inverse spinel dizinc stannate [P4122], iridium-on-tin substitution (IrSn) by DD-RSH-CAM → spectral width of the emission at T = 300 K (h⁺ capture, initial q = 0) 0.61 eV
carbon [Fd-3m], palladium on a lattice site (PdC), charge -1, spin 3/2, about Td symmetry, nucleus: C with 4 C at 1.54 Å, 4.62 Å from the atom with the most spin, mean of 4 alike by PBEsol on HSE06 geometries → ¹³C isotropic hyperfine parameter a_iso 2.61 MHz, ¹³C anisotropic hyperfine parameter b (A∥ = a + 2b) 0.12 MHz, integrated spin magnetization in the atom's Voronoi volume 0.002 electrons
regular Hf atom (as a self-trapping site) near the interface of La-doped HfO2/SiO2 on Si(001), 3.9 Å into the amorphous HfO2 from interface 2, the first interface of SiO2 with HfO2, at a site bonded to 5 O by hybrid DFT (HSE06) (remark: one site in one model) → M_tot (spin) for charge state 0 0.00 Bohr magnetons
4H-SiC [P63mc], Sc on Si's site next to Ti on Si's site, 4H polytype, charge 0, spin 1/2, on the quasi-cubic site of Si and the quasi-cubic site of Si, about C1 symmetry, nucleus: Ti with 4 C at 1.93 to 2.02 Å, part of the defect, 5.13 Å from the atom with the most spin by r2SCAN on HSE06 geometries (remark: transition-metal guests' couplings missed their lab check; in a test radical the isotropic part was over 25% off the all-electron value) → isotropic HFCC of titanium-47 -0.22 MHz, dipolar hyperfine constant T for ⁴⁷Ti (A∥ = a_iso + 2T) 0.03 MHz
β-Si3N4(0001) with 6.0 NH2/nm² and 6.0 NH/nm², band of the symmetric N-H stretch of NH2 bonded to Si (one mode per cell) at the reacting site after the step N-H* + Hf(NEtMe)4 → N-Hf(NEtMe)3* + HNEtMe, 1.5 nm² cell by r2SCAN+rVV10 (remark: such values missed their lab check in r2SCAN+rVV10; the product may have lower forms) → harmonic frequency ω 3481 cm^-1, anharmonic wavenumber estimated from a Morse potential 3322 cm^-1, harmonic frequency with H replaced by D 2518 cm^-1
α-Al2O3 [R-3c], vanadium (V, which isn't a vacancy) on Al's site, net spin 0 μB at charge +2 and 1 μB at charge +1 by hybrid DFT (HSE06) (remark: such values missed their lab check) → E_rel (q = +2, from the q = +1 geometry) 1.20 eV, SHR in charge state +2, from the geometry of charge state +1 15, effective mode energy in charge state +2, one-dimensional +2/+1 configuration coordinate 70 meV, E_rel (q = +1, from the q = +2 geometry) 1.31 eV, SHR in charge state +1, from the geometry of charge state +2 17, effective mode energy in charge state +1, one-dimensional +2/+1 configuration coordinate 70 meV
beta-gallia, vacancy–hafnium complex (VGa–HfGa), on the Ga site with 4 O neighbours at a mean 1.84 Å and the Ga site with 4 O neighbours at a mean 1.84 Å, net spin 1 μB at charge -1 and 0 μB at charge -2, in a metastable form at charge -2 by DD-r2SCAN + one-dimensional multiphonon theory with HSE06 coupling (remark: it has rearranged away from the named sites; one charge is never the lowest (negative U); such values missed their lab check badly, and real capture can be far faster) → direct MPE electron capture cross section at 300 K (initial charge -1) 3.1e-20 cm²
monoclinic HfO2 [P21/c], Ba on Hf's site next to W on Hf's site, in its lowest form at each charge by DD-r2SCAN (remark: not checked against measurements) → relaxation volume for q = -1, EF at the VBM 21.2 Å³, defect relaxation volume in charge state -1 at EF = E_CBM 19.9 Å³